Relaxed structures from a DFT study of the aqueous equilibrium [Ce(H2O)8]³⁺ + C6H5O3⁻ ⇌ [Ce(C6H5O3)(H2O)6]²⁺ + 2 H2O; ligand, in any protonation state: maltolate

They can include metastable forms and fragments. Learned potentials proposed many of the starting structures.

A dissolved species with 12 outer waters (6 C, 1 Ce, 43 H and 22 O atoms, charge +2, doublet), relaxed in B3LYP-D4 in a continuum of water:
72
pbc="F F F"
Ce 0.308 0.283 0.286
C -4.77 -1.82 0.454
C -4.224 -0.645 1.186
O -5.138 0.004 1.951
C -4.825 1.083 2.667
C -3.566 1.602 2.678
C -2.551 0.976 1.898
O -1.344 1.388 1.839
C -2.919 -0.19 1.121
O -1.979 -0.769 0.397
H -4.001 -2.598 0.355
H -5.639 -2.231 0.986
H -5.09 -1.534 -0.563
H -5.676 1.477 3.223
H -3.341 2.485 3.277
O 1.572 2.498 -0.359
O -1.27 1.886 -1.06
O 0.911 0.261 -2.302
O 0.41 -2.074 -0.803
O 0.466 -1.32 2.341
O 2.878 -0.508 0.231
O 1.539 1.506 2.366
H 2.483 2.493 -0.008
H 1.648 2.71 -1.316
H -1.237 2.025 -2.04
H -2.21 1.901 -0.829
H 0.228 -0.123 -2.908
H 1.036 1.174 -2.62
H 0.542 -2.896 -0.278
H -0.421 -2.221 -1.302
H 0.457 -0.884 3.228
H -0.271 -1.979 2.326
H 2.988 -1.342 0.743
H 3.187 -0.688 -0.686
H 2.467 1.706 2.114
H 1.092 2.379 2.473
O -2.165 -1.979 -1.925
H -2.266 -1.511 -1.046
H -2.815 -2.697 -1.935
O 1.657 2.886 -3.127
H 2.553 2.587 -3.436
H 1.614 3.84 -3.293
O 3.925 1.838 1.056
H 3.787 0.903 0.766
H 4.86 1.931 1.29
O -1.152 2.246 -3.782
H -0.208 2.488 -3.832
H -1.177 1.289 -3.998
O -1.509 -3.122 1.803
H -0.857 -3.695 1.352
H -1.738 -2.42 1.151
O 0.801 -4.367 0.7
H 1.08 -5.159 0.217
H 1.604 -4.016 1.149
O -1.104 -0.557 -3.939
H -0.902 -1.133 -4.692
H -1.6 -1.114 -3.286
O -0.173 3.643 2.706
H -0.775 2.919 2.402
H -0.157 4.282 1.977
O 3.45 -0.586 -2.467
H 2.476 -0.405 -2.529
H 3.599 -1.422 -2.934
O 2.699 -2.743 1.846
H 3.278 -2.905 2.605
H 1.919 -2.236 2.194
O 4.07 1.812 -3.738
H 3.95 0.914 -3.348
H 4.236 1.659 -4.681
O 0.715 0.183 4.593
H 1.163 0.76 3.929
H 1.418 -0.126 5.185

A dissolved species with 12 outer waters (6 C, 1 Ce, 41 H and 21 O atoms, charge +2, doublet), relaxed in B3LYP-D4 in a continuum of water:
69
pbc="F F F"
Ce -0.267 0.612 0.841
C 4.986 -0.701 -0.001
C 4.361 0.621 0.267
O 5.26 1.639 0.315
C 4.893 2.902 0.529
C 3.591 3.254 0.717
C 2.585 2.242 0.682
O 1.343 2.477 0.847
C 3.014 0.876 0.442
O 2.074 -0.056 0.394
H 4.284 -1.512 0.227
H 5.279 -0.784 -1.062
H 5.893 -0.825 0.61
H 5.74 3.589 0.537
H 3.324 4.296 0.891
O -2.681 -0.402 1.193
O -1.915 2.563 0.332
O -0.568 0.925 -1.655
O 0.292 -0.617 2.973
O -0.368 -1.768 -0.318
O -0.8 2.062 3.002
H -0.657 1.813 -2.078
H -2.487 2.644 -0.474
H -2.691 -1.355 1.447
H -0.87 3.011 2.82
H -0.429 -0.963 3.558
H -1.138 -2.049 -0.864
H -0.167 0.344 -2.348
H -3.048 -0.334 0.278
H -1.7 1.781 3.299
H 0.422 -1.876 -0.899
H -2.474 2.825 1.078
H 0.966 -1.324 2.849
O -2.55 -2.959 2.226
H -3.254 -3.621 2.164
H -1.714 -3.418 1.968
O 2.279 -2.29 2.082
H 2.288 -1.586 1.393
H 1.63 -2.953 1.771
O 2.021 -1.705 -1.666
H 2.679 -2.413 -1.604
H 2.192 -1.082 -0.903
O -1.857 -1.441 4.454
H -2.192 -2.061 3.768
H -2.398 -0.634 4.322
O -0.058 -3.817 1.406
H -0.159 -3.116 0.711
H -0.004 -4.656 0.924
O -3.211 -0.053 -1.496
H -2.288 0.276 -1.588
H -3.147 -0.992 -1.767
O 0.601 1.856 -4.992
H 0.201 1.717 -5.864
H 0.642 0.963 -4.582
O 0.561 -0.581 -3.628
H 1.199 -1.057 -3.04
H -0.039 -1.259 -3.971
O -3.395 2.793 -1.965
H -3.605 1.847 -2.069
H -2.609 2.941 -2.533
O -3.189 0.873 3.536
H -4.054 1.277 3.698
H -3.223 0.48 2.631
O -2.497 -2.722 -1.833
H -2.258 -3.111 -2.69
H -2.999 -3.413 -1.372
O -0.875 3.194 -3.141
H -0.409 4.005 -2.886
H -0.358 2.805 -3.893

A dissolved species with 12 outer waters (6 C, 1 Ce, 41 H and 21 O atoms, charge +2, doublet), relaxed in B3LYP-D4 in a continuum of water:
69
pbc="F F F"
Ce -0.051 0.052 0.178
C 4.877 0.167 -1.987
C 4.384 0.932 -0.81
O 5.296 1.786 -0.28
C 5.023 2.542 0.783
C 3.809 2.509 1.401
C 2.796 1.639 0.901
O 1.625 1.542 1.404
C 3.126 0.816 -0.247
O 2.198 -0.004 -0.699
H 5.257 -0.824 -1.682
H 4.061 0.002 -2.704
H 5.694 0.711 -2.481
H 5.864 3.171 1.077
H 3.62 3.146 2.265
O -2.467 -0.972 0.033
O -0.155 2.352 -0.948
O -0.684 -0.305 -2.279
O 0.351 -1.058 2.442
O 0.227 -2.527 -0.256
O -1.473 1.474 1.83
H -1.14 0.45 -2.706
H -0.88 2.403 -1.61
H -2.888 -1.156 0.905
H -1.313 1.206 2.765
H -0.011 -0.591 3.227
H -0.557 -2.879 -0.746
H -0.12 -0.747 -2.953
H -2.454 -1.819 -0.471
H -2.46 1.511 1.727
H 1.017 -2.677 -0.826
H -0.313 3.07 -0.291
H 0.166 -2.02 2.545
O 2.444 -2.363 -1.833
H 2.522 -1.452 -1.424
H 3.315 -2.78 -1.766
O -4.045 0.922 -1.125
H -3.5 0.162 -0.794
H -4.827 0.523 -1.537
O 0.857 -1.85 -3.946
H 1.551 -2.101 -3.284
H 1.327 -1.527 -4.729
O -2.11 -3.28 -1.429
H -1.935 -3.326 -2.407
H -2.466 -4.145 -1.175
O -4.191 1.478 1.631
H -4.227 0.561 1.973
H -4.298 1.379 0.66
O -0.632 0.699 4.311
H -1.097 0.7 5.16
H 0.047 1.424 4.343
O -2.156 1.975 -2.785
H -2.477 2.478 -3.547
H -2.952 1.677 -2.278
O 0.064 -3.774 2.185
H -0.827 -4.145 2.27
H 0.132 -3.484 1.244
O -1.43 -3.388 -4.04
H -2.047 -2.94 -4.638
H -0.6 -2.856 -4.082
O 1.246 2.578 3.888
H 1.392 2.263 2.958
H 0.854 3.459 3.797
O -3.652 -1.168 2.506
H -4.259 -1.889 2.736
H -3.009 -1.133 3.233
O -0.665 4.024 1.195
H 0.173 4.234 1.635
H -0.944 3.16 1.582
